When In substituting for Sr in BaSr2AlO4F (I4/mcm) (1 in 8) is calculated with r2SCAN, the ΔE$_{sub}$ is 5.2 eV.
We ran LDA on GaAlS$_{3}$ (R3c, no. 161) and found that its Θ$_{D}$ (elastic) is 460.5 K.
We ran SOGGA on a Sn atom occupying a Sb lattice site (3-fold site) in BaSb$_{3}$ (C2/m, no. 12) (1 in every 24 substituted) and found that its density of states within about 0.4 eV of the Fermi energy is 0.256 states/eV per atom.
We ran r2SCAN+D3(BJ) on a Br atom occupying a Se lattice site (site 3 of 5) in NbMo$_{3}$S$_{3}$Se$_{5}$ (Cm, no. 8) (1 in every 10 substituted) and found that its density of states within about 0.4 eV of the Fermi energy is 0.321 states/eV per atom.
When Au$_{3}$Mg$_{4}$ (Fmmm, no. 69) is calculated with r2SCAN, the cell volume per atom is 19 Å3/atom.
We ran HSE06 on InPS$_{2}$Se$_{2}$(100) (C2, no. 5) (film 8.8 angstroms in thickness) and found that its calculated band-gap energy is 2.5 eV.
We ran LDA on Te$_{3}$Se$_{8}$IO$_{3}$ (P1, no. 1) (intermediate defect pair) (remark: doubtful: it includes the strain energy of another functional's geometry) and found that its pair interaction energy (negative = attractive) is -0.537 eV.
When Ba$_{3}$Mn$_{2}$WO$_{9}$ (P-3m1, no. 164) is calculated with r2SCAN0, the largest atomic spin magnetic moment is 3.813 Bohr magnetons.
When a neutral In vacancy defect in Mg$_{2}$InVO$_{6}$ (R3, no. 146) (40-atom supercell, referenced to the pure elements) is calculated with HSE06 (remark: doubtful: it includes the strain energy of another functional's geometry), the energy of formation is 7.1 eV.
When a Bi atom occupying a Pt lattice site (site 2 of 2) in HfPt$_{3}$S$_{8}$ (C2/m, no. 12) (1 in every 9 substituted) is calculated with r2SCAN, the net magnetic moment of the simulation cell (spin only) is 1 Bohr magnetons and the largest atomic spin magnetic moment is 0.132 Bohr magnetons.
When MgCu$_{2}$In(110) (Fm-3m, no. 225) (film 6.6 angstroms in thickness) is calculated with r2SCAN+SOC (remark: doubtful: it includes the strain energy of another functional's geometry), the E$_{surf}$ is 1.0 J m-2.
We ran MACE-MPA-0 (machine-learned potential) on a Cl atom occupying an I lattice site (site 2 of 2) in InSnI$_{3}$ (Cmcm, no. 63) (1 in every 18 substituted) and found that its ΔE$_{sub}$ is -0.6 eV.